First-principles data

monoclinic KZn4B3O9 (space group P2/c, #13), based on the r2SCAN crystal structure
functional: r²SCANh
calculated E$_g$: 4.38 eV